Computed values

With transition-state theory on rev-vdW-DF2//r2SCAN+rVV10, we obtain for HfCl4 adsorbed on a full inhibitor layer of methanethiol (bound by MeSH + OH* → CH3S* + H2O; 3.3 per nm²), less one molecule per cell, on amorphous HfO2 with 6.7 OH per nm² (1.19 nm² cell) (remark: not checked against measurements; one patch of a glass that a learned potential made; with estimated vibrations) a Arrhenius activation energy of molecular desorption (250 °C) of 1.25 eV, a log10 of the rate constant of molecular desorption in s⁻¹ (150 °C) of 2.9, a log10 of the rate constant of molecular desorption in s⁻¹ (250 °C) of 5.7 and a log10 of the rate constant of molecular desorption in s⁻¹ (350 °C) of 7.7.
Calculations on the reaction C6H5S* + H2O → PhSH + OH* at a full inhibitor layer of benzenethiol (bound by PhSH → C6H5S* + ½ H2; 1.9 per nm²) on bare Ru(0001) (1.57 nm² cell, gas at 10 Pa) with transition-state theory on optB88-vdW//r2SCAN+rVV10 (remark: r2SCAN+rVV10 missed its lab check on layers' densities and losses; the loss may only thin the layer) yield a log10 of the net rate per site in s⁻¹, ignoring competing reactions (150 °C) of -29.7, a log10 of the net rate per site in s⁻¹, ignoring competing reactions (250 °C) of -22.6, a log10 of the net rate per site in s⁻¹, ignoring competing reactions (350 °C) of -17.7 and a log10 of the net rate per site in s⁻¹, ignoring competing reactions (450 °C) of -14.2.
With transition-state theory on optB88-vdW//r2SCAN+rVV10, we obtain for the reaction Ru(tmm)(CO)3 → Ru(CO)3* + tmm* (Ru(tmm)(CO)3 = tricarbonyl(trimethylenemethane)ruthenium) on clean copper (110) surface (1.08 nm² cell, gas at 10 Pa) (remark: r2SCAN+rVV10 missed its lab check on sticking probabilities; a higher saddle may lie on the way; crowded by its periodic images; the adsorbed molecule has a nearly broken bond; the product can fall back, so it assumes a further step that takes 1 s) a log10 of the net rate per site in s⁻¹, ignoring competing reactions (150 °C) of 4.1, a log10 of the net rate per site in s⁻¹, ignoring competing reactions (250 °C) of 3.8, a log10 of the net rate per site in s⁻¹, ignoring competing reactions (350 °C) of 3.4 and a log10 of the net rate per site in s⁻¹, ignoring competing reactions (450 °C) of 2.8.
With rev-vdW-DF2//r2SCAN+rVV10, we obtain for the reaction Hf(NMe2)4 → C8H23HfN4* + H* (by C-H scission; Hf(NMe2)4 = tetrakis(dimethylamido)hafnium) at a full inhibitor layer of butanethiol (bound by BuSH → C4H9S* + ½ H2; 6.1 per nm²) on clean tungsten (110) surface (1.48 nm² cell) (remark: not checked against measurements; from a constrained structure, not a true saddle) a transition-state energy (relative to the separated reactants) of 7.02 eV, an activation barrier (from the adsorbed state) of 7.43 eV and a shift of the transition-state energy by the inhibitor (inhibited less uninhibited surface, each at its best site) of 10.06 eV.
Calculations on tricarbonyl(trimethylenemethane)ruthenium adsorbed on a full inhibitor layer of phenylphosphonic acid (bound by PhPO3H2 → PC6H6O3* + ½ H2; 4.5 per nm²) on bare TiN(100) (1.78 nm² cell, gas at 10 Pa) with transition-state theory on optB88-vdW//r2SCAN+rVV10 (remark: not checked against measurements; its electronic state is in doubt; with estimated vibrations) yield a log10 of the equilibrium fractional coverage by the intact molecule, ignoring reactions (250 °C) of -9.4.
With transition-state theory on rev-vdW-DF2//r2SCAN+rVV10, we obtain for the reaction [C4H9O3P]H* + Ru(EtCp)(dmpd) → [C4H9O3P]Ru(EtCp)* + Hdmpd (Ru(EtCp)(dmpd) = (2,4-dimethylpentadienyl)(ethylcyclopentadienyl)ruthenium) at a full inhibitor layer of butylphosphonic acid (bound by BuPO3H2 + OH* → PC4H10O3* + H2O; 3.4 per nm²) on amorphous SiO₂ with 4.1 OH/nm² (1.45 nm² cell, gas at 10 Pa) (remark: not checked against measurements; a higher saddle may lie on the way; an unconfirmed saddle; one patch of a glass that a learned potential made; the separated products may be too high; the slab has a lower form; with estimated vibrations) a log10 of the net rate per site in s⁻¹, ignoring competing reactions (250 °C) of -10.9 and a log10 of the net rate per site in s⁻¹, ignoring competing reactions (350 °C) of -9.3.
With transition-state theory on r2SCAN+rVV10, we obtain for the reaction [C5H7O2]* + Mo(C6H6)2 → [C5H7O2]Mo(C6H6)* + C6H6 at a full inhibitor layer of acetylacetone (enol) (bound by Hacac + NH2* → C5H7O2* + NH3; 3.4 per nm²) on amorphous Si3N4 with 4.3 NH2 and 4.3 NH per nm² (1.16 nm² cell, gas at 10 Pa) (remark: not checked against measurements; from a constrained structure, not a true saddle; its edge-sharing tetrahedra may be unusually reactive; one patch of a glass that a learned potential made; the slab has a lower form; the top may be a constrained point on the way into the layer; with estimated vibrations) a Arrhenius activation energy of the reaction from the adsorbed state (250 °C) of 1.70 eV, a log10 of the prefactor of the reaction from the adsorbed state in s⁻¹ (250 °C) of 12.2 and a log10 of the rate constant of the reaction from the adsorbed state in s⁻¹ (250 °C) of -4.1.
Calculations on the reaction C5H7O2* + H2O → Hacac + OH* at a full inhibitor layer of acetylacetone (enol) (bound by Hacac + OH* → C5H7O2* + H2O; 2.5 per nm²) on Ru(0001) surface covered by disordered RuO₂ with 3.8 OH/nm² (Ru native-oxide model) (1.57 nm² cell) with rev-vdW-DF2//r2SCAN+rVV10 (remark: r2SCAN+rVV10 missed its lab check on layers' densities and losses; its electronic state is in doubt; one patch of a glass that a learned potential made) yield a reaction energy (from the separated reactants to the separated products) of 0.47 eV and a reaction energy (from the separated reactants to the separated products, with the surface annealed) of 0.35 eV.